Relaxed structures from a DFT study of the reaction Ir(MeCp)(cod)* → Ir(MeCp)* + cod* on Ir(111) precovered with 5.6 NH per nm²

They can include metastable forms and reference structures, such as a clean host or a free molecule. Learned potentials proposed many of the starting structures, and made any amorphous part.

A slab (H9Ir150N9), relaxed in rev-vdW-DF2 with the first 100 atoms held:
168
Lattice="13.643 0 0 -6.8215 11.8152 0 0 0 32.5" pbc="T T F"
Ir 1.364 0.788 6
Ir 4.093 0.788 6
Ir 6.821 0.788 6
Ir 9.55 0.788 6
Ir 12.279 0.788 6
Ir 0 3.151 6
Ir 2.729 3.151 6
Ir 5.457 3.151 6
Ir 8.186 3.151 6
Ir 10.914 3.151 6
Ir -1.364 5.514 6
Ir 1.364 5.514 6
Ir 4.093 5.514 6
Ir 6.822 5.514 6
Ir 9.55 5.514 6
Ir -2.729 7.877 6
Ir 0 7.877 6
Ir 2.729 7.877 6
Ir 5.457 7.877 6
Ir 8.186 7.877 6
Ir -4.093 10.24 6
Ir -1.364 10.24 6
Ir 1.364 10.24 6
Ir 4.093 10.24 6
Ir 6.822 10.24 6
Ir 0 0 8.228
Ir 2.729 0 8.228
Ir 5.457 0 8.228
Ir 8.186 0 8.228
Ir 10.914 0 8.228
Ir -1.364 2.363 8.228
Ir 1.364 2.363 8.228
Ir 4.093 2.363 8.228
Ir 6.822 2.363 8.228
Ir 9.55 2.363 8.228
Ir -2.729 4.726 8.228
Ir 0 4.726 8.228
Ir 2.729 4.726 8.228
Ir 5.457 4.726 8.228
Ir 8.186 4.726 8.228
Ir -4.093 7.089 8.228
Ir -1.364 7.089 8.228
Ir 1.364 7.089 8.228
Ir 4.093 7.089 8.228
Ir 6.821 7.089 8.228
Ir -5.457 9.452 8.228
Ir -2.729 9.452 8.228
Ir 0 9.452 8.228
Ir 2.729 9.452 8.228
Ir 5.457 9.452 8.228
Ir 0 1.575 10.456
Ir 2.729 1.575 10.456
Ir 5.457 1.575 10.456
Ir 8.186 1.575 10.456
Ir 10.914 1.575 10.456
Ir -1.364 3.938 10.456
Ir 1.364 3.938 10.456
Ir 4.093 3.938 10.456
Ir 6.822 3.938 10.456
Ir 9.55 3.938 10.456
Ir -2.729 6.301 10.456
Ir 0 6.301 10.456
Ir 2.729 6.301 10.456
Ir 5.457 6.301 10.456
Ir 8.186 6.301 10.456
Ir -4.093 8.665 10.456
Ir -1.364 8.665 10.456
Ir 1.364 8.665 10.456
Ir 4.093 8.665 10.456
Ir 6.821 8.665 10.456
Ir -5.457 11.027 10.456
Ir -2.729 11.027 10.456
Ir 0 11.027 10.456
Ir 2.729 11.027 10.456
Ir 5.457 11.027 10.456
Ir 1.364 0.788 12.684
Ir 4.093 0.788 12.684
Ir 6.821 0.788 12.684
Ir 9.55 0.788 12.684
Ir 12.279 0.788 12.684
Ir 0 3.151 12.684
Ir 2.729 3.151 12.684
Ir 5.457 3.151 12.684
Ir 8.186 3.151 12.684
Ir 10.914 3.151 12.684
Ir -1.364 5.514 12.684
Ir 1.364 5.514 12.684
Ir 4.093 5.514 12.684
Ir 6.822 5.514 12.684
Ir 9.55 5.514 12.684
Ir -2.729 7.877 12.684
Ir 0 7.877 12.684
Ir 2.729 7.877 12.684
Ir 5.457 7.877 12.684
Ir 8.186 7.877 12.684
Ir -4.093 10.24 12.684
Ir -1.364 10.24 12.684
Ir 1.364 10.24 12.684
Ir 4.093 10.24 12.684
Ir 6.822 10.24 12.684
Ir 5.445 0.013 14.905
Ir 10.91 0.003 14.922
Ir -1.362 2.37 14.879
Ir 1.36 2.359 14.925
Ir 4.084 2.365 14.915
Ir 6.82 2.372 14.901
Ir 9.562 2.366 14.929
Ir -0.002 4.716 14.917
Ir 2.727 4.722 14.874
Ir 5.456 4.722 14.941
Ir 8.181 4.716 14.896
Ir 10.911 4.729 14.917
Ir -1.365 7.093 14.874
Ir 1.372 7.096 14.914
Ir 4.084 7.09 14.906
Ir 6.824 7.091 14.894
Ir 9.54 7.085 14.899
Ir -5.453 9.448 14.914
Ir -0.002 9.446 14.907
Ir 2.735 9.45 14.879
Ir -2.734 9.463 14.905
Ir 5.457 9.459 14.924
Ir -6.817 11.809 14.897
Ir -4.099 11.814 14.854
Ir 1.366 11.808 14.889
Ir 2.68 1.541 17.12
Ir 8.191 1.489 17.079
Ir 1.311 3.9 17.135
Ir -2.691 6.342 17.123
Ir -0.005 6.301 17.064
Ir 2.687 6.267 17.118
Ir 8.184 6.289 17.114
Ir 5.446 6.363 17.109
Ir 1.312 8.636 17.143
Ir -5.448 10.973 17.142
Ir -0.055 11.046 17.059
Ir 2.681 11.03 17.139
Ir 5.482 11.054 17.109
Ir 0.011 1.59 17.165
Ir 5.486 1.552 17.153
Ir 4.073 3.937 17.228
Ir 6.824 3.938 17.231
Ir 9.528 3.945 17.217
Ir -1.341 4.001 17.153
Ir -4.135 8.637 17.169
Ir -1.345 8.692 17.165
Ir 4.07 8.667 17.232
Ir 6.854 8.691 17.155
Ir -2.695 11.049 17.154
Ir 10.865 1.544 17.308
N 12.35 0.74 18.444
N 10.959 3.228 18.437
N 2.625 4.728 18.424
N -2.724 7.899 18.412
N 5.51 7.885 18.44
N 2.629 9.484 18.416
N -4.095 11.79 18.398
N 5.447 3.079 18.451
N 8.18 4.801 18.466
H 2.591 4.732 19.448
H -2.714 7.89 19.435
H 2.605 9.499 19.44
H -4.092 11.774 19.422
H 12.373 0.715 19.467
H 5.446 3.071 19.476
H 10.955 3.252 19.462
H 8.191 4.805 19.492
H 5.524 7.873 19.464
